Calculated properties

r²SCAN+rVV10 predicts that Mo_6 on low-temperature (α) cristobalite SiO2(101), 4.9 F·nm⁻² (unreacted adsorbed state) (remark: this method missed its lab check; rests on an intact structure that is metastable against reacting with the surface; the flat form isn't level) has an energy of the heaped or upright form less the flat-lying form of -3.11 eV.